First-principles data

[r²SCAN] Ge4PbSe3Te2 (R3m, no. 160), biaxially strained by +2.4% in the (0001) plane, cell otherwise fixed: average distance from each atom to its closest neighbor = 2.799 Å, shortest Ge–neighbor distance in the first coordination shell = 2.717 Å, maximum distance from Ge to its first-shell neighbors = 3.306 Å
[r²SCAN+D3(BJ)] ordered InTe0.5Se0.5 (P-6m2, no. 187), biaxially strained by +4.5% in the (0001) plane, cell otherwise fixed: average distance from each atom to its closest neighbor = 2.785 Å, shortest Te–neighbor distance in the first coordination shell = 2.860 Å, maximum distance from Te to its first-shell neighbors = 2.861 Å
[GGA-PBEsol] Mn3Ni3AsP2 (P-6), +2.4% biaxial strain in the (0001) plane, other dimensions held: average distance from each atom to its closest neighbor = 2.315 Å, shortest As–neighbor distance in the first coordination shell = 2.305 Å, maximum distance from As to its first-shell neighbors = 2.305 Å
[GGA-PBEsol] WMoO6, sheet, +1.5% biaxial strain in its plane: average distance from each atom to its closest neighbor = 1.781 Å, thickness between the outermost atoms = 6.234 Å, shortest W–neighbor distance in the first coordination shell = 1.697 Å, maximum distance from W to its first-shell neighbors = 2.060 Å
[GGA-PBEsol] Hg5MgS3Se3 (Pm, no. 6), same cell size and shape as MgCd5S3Se3: average distance from each atom to its closest neighbor = 2.526 Å, mean distance d_avg of the 4 nearest atoms from the Hg site = 2.581 Å
[GGA-PBEsol] beta-N4Si3, biaxially strained by +3% in the (11-20) plane, cell otherwise fixed: average distance from each atom to its closest neighbor = 1.764 Å, shortest Si–neighbor distance in the first coordination shell = 1.759 Å, maximum distance from Si to its first-shell neighbors = 1.786 Å
[GGA-PBEsol] LiNbO3-type ZnSnO3 (R3c), on the lattice of MnSnO3: average distance from each atom to its closest neighbor = 2.038 Å, mean distance d_avg of the 6 nearest atoms from the Zn site = 2.190 Å
[rVV10] SeSn (Cmcm, no. 63), under uniaxial strain of -1.5% in the [100] direction, other dimensions fixed: average distance from each atom to its closest neighbor = 2.773 Å, shortest Se–neighbor distance in the first coordination shell = 2.773 Å, maximum distance from Se to its first-shell neighbors = 3.049 Å